DFT results

RbGdHgS3 [Cmcm] was studied in r2SCAN+rVV10, where its sizes of spin moments (with spin-orbit coupling, Gd) equals 6.94 μB. Within r2SCAN+rVV10, Pu$_2$CrK$_3$Te$_6$ [C2/m] is found to have a sizes of spin moments (with spin-orbit coupling, Cr) of 3.37 μB, a sizes of spin moments (with spin-orbit coupling, Pu) of 4.77 μB and a net spin moment (with spin-orbit coupling) of 12.74 μB per formula unit. Fe$_4$Ta$_5$P$_4$ [I4/m] was studied in r2SCAN, where its sizes of spin moments (with spin-orbit coupling, Fe) equals 2.18 μB. Zr$_2$UNa$_2$S$_6$ [C2/m] was studied in r2SCAN, where its sizes of spin moments (with spin-orbit coupling, U) equals 2.13 μB, its sizes of spin moments (with spin-orbit coupling, Zr) equals 0.26 μB and its net spin moment (with spin-orbit coupling) equals 3.57 μB per formula unit. NpPb$_2$KCl$_8$ [P2/m] was studied in r2SCAN+rVV10, where its sizes of spin moments (with spin-orbit coupling, Np) equals 3.54 μB and its net spin moment (with spin-orbit coupling) equals 3.87 μB per formula unit. Within r2SCAN, Ir$_6$PuSi$_4$ [P$\bar{6}$m2] is found to have a sizes of spin moments (with spin-orbit coupling, Pu) of 4.42 μB. Within r2SCAN, KPuO$_6$As [P$\bar{1}$] is found to have a sizes of spin moments (with spin-orbit coupling, Pu) of 1.50 μB and a net spin moment (with spin-orbit coupling) of 1.85 μB per formula unit. PdMnBi$_2$O$_6$ [R3] was studied in r2SCAN+U, where its sizes of spin moments (with spin-orbit coupling, Mn) equals 3.87 μB. SnMnCs$_2$S$_4$ [Fddd] was studied in r2SCAN+rVV10, where its sizes of spin moments (with spin-orbit coupling, Mn) equals 4.19 μB. Within r2SCAN+rVV10, Tl3U3TiS8 [R-3m] is found to have a sizes of spin moments (with spin-orbit coupling, U) of 2.11 μB, a sizes of spin moments (with spin-orbit coupling, Ti) of 1.06 μB and a net spin moment (with spin-orbit coupling) of 8.63 μB per formula unit. ThFeCl$_6$ [C2/c] was studied in r2SCAN+U+rVV10, where its sizes of spin moments (with spin-orbit coupling, Fe) equals 3.62 μB. Within r2SCAN, WPaCaO$_6$ [P$\bar{3}$1c] is found to have a sizes of spin moments (with spin-orbit coupling, Pa) of 0.14 μB, a sizes of spin moments (with spin-orbit coupling, W) of 0.34 μB and a net spin moment (with spin-orbit coupling) of 0.93 μB per formula unit. Within r2SCAN, SnMnRu$_2$ [P4/mmm] is found to have a sizes of spin moments (with spin-orbit coupling, Mn) of 3.67 μB. Within r2SCAN, Bi2RuO6 [C2/m] is found to have a sizes of spin moments (with spin-orbit coupling, Ru) of 0.63 μB. Within r2SCAN, ZnKFr$_2$F$_6$ [Fm$\bar{3}$m] is found to have a sizes of spin moments (with spin-orbit coupling, Zn) of 0.27 μB and a net spin moment (with spin-orbit coupling) of 1.00 μB per formula unit. Within r2SCAN+rVV10, Tl2NpI2Cl4 [C2/m] is found to have a sizes of spin moments (with spin-orbit coupling, Np) of 2.74 μB and a net spin moment (with spin-orbit coupling) of 2.88 μB per formula unit. Within r2SCAN, U$_2$PaLi$_3$Se$_6$ [C2/m] is found to have a sizes of spin moments (with spin-orbit coupling, Pa) of 1.11 μB and a sizes of spin moments (with spin-orbit coupling, U) of 2.48 μB. Within r2SCAN+rVV10, tetragonal CsRbEu₂Sb₂ [P4mm] is found to have a sizes of spin moments (with spin-orbit coupling, Eu) of 6.89 μB and a net spin moment (with spin-orbit coupling) of 13.96 μB per formula unit. CrTl$_3$Se$_4$ [I$\bar{4}$3m] was studied in r2SCAN+rVV10, where its sizes of spin moments (with spin-orbit coupling, Cr) equals 1.58 μB and its net spin moment (with spin-orbit coupling) equals 1.00 μB per formula unit. Within r2SCAN+U, PuNiKBr$_6$ [P$\bar{3}$1c] is found to have a sizes of spin moments (with spin-orbit coupling, Ni) of 1.65 μB and a sizes of spin moments (with spin-orbit coupling, Pu) of 4.65 μB. Within r2SCAN, Pt$_4$Rh$_4$Ni [I4/mmm] is found to have a sizes of spin moments (with spin-orbit coupling, Ni) of 1.09 μB, a sizes of spin moments (with spin-orbit coupling, Rh) of 0.68 μB, a sizes of spin moments (with spin-orbit coupling, Pt) of 0.32 μB and a net spin moment (with spin-orbit coupling) of 4.88 μB per formula unit. Within r2SCAN+U, PuZnAcO$_6$ [P312] is found to have a sizes of spin moments (with spin-orbit coupling, Pu) of 1.16 μB and a net spin moment (with spin-orbit coupling) of 0.97 μB per formula unit. NbW2Fe9 [R-3m] was studied in r2SCAN, where its sizes of spin moments (with spin-orbit coupling, Nb) equals 0.56 μB and its net spin moment (with spin-orbit coupling) equals 20.82 μB per formula unit. AmSr$_6$O$_8$ [Fm$\bar{3}$m] was studied in r2SCAN, where its sizes of spin moments (with spin-orbit coupling, Am) equals 4.39 μB and its net spin moment (with spin-orbit coupling) equals 4.84 μB per formula unit. Within r2SCAN+rVV10, O$_2$SnF$_5$ [C2] is found to have a sizes of spin moments (with spin-orbit coupling, O) of 0.29 μB and a net spin moment (with spin-orbit coupling) of 1.00 μB per formula unit. Within r2SCAN, OsSr$_3$K$_3$O$_8$ [R$\bar{3}$m] is found to have a sizes of spin moments (with spin-orbit coupling, Os) of 0.38 μB and a net spin moment (with spin-orbit coupling) of 0.84 μB per formula unit. Sr$_2$Pb$_2$Cu$_3$CmO$_8$ [P2/m] was studied in r2SCAN+U, where its sizes of spin moments (with spin-orbit coupling, Cm) equals 6.30 μB. Within r2SCAN+U, BaNi2Sn2O7 [I4/mmm] is found to have a sizes of spin moments (with spin-orbit coupling, Ni) of 1.68 μB. Np$_5$PaS$_6$ [C2/m] was studied in r2SCAN, where its sizes of spin moments (with spin-orbit coupling, Pa) equals 0.19 μB and its sizes of spin moments (with spin-orbit coupling, Np) equals 3.44 μB. Within r2SCAN, Pt$_8$Ni$_2$Co [C2/m] is found to have a sizes of spin moments (with spin-orbit coupling, Co) of 2.26 μB, a sizes of spin moments (with spin-orbit coupling, Ni) of 1.01 μB, a sizes of spin moments (with spin-orbit coupling, Pt) of 0.30 μB and a net spin moment (with spin-orbit coupling) of 6.38 μB per formula unit. PuLi$_2$Br$_6$ [P$\bar{3}$1m] was studied in r2SCAN+rVV10, where its sizes of spin moments (with spin-orbit coupling, Pu) equals 3.82 μB and its net spin moment (with spin-orbit coupling) equals 3.88 μB per formula unit. Within r2SCAN, Ta$_3$PuO$_{10}$ [Fddd] is found to have a sizes of spin moments (with spin-orbit coupling, Pu) of 2.42 μB and a net spin moment (with spin-orbit coupling) of 2.91 μB per formula unit.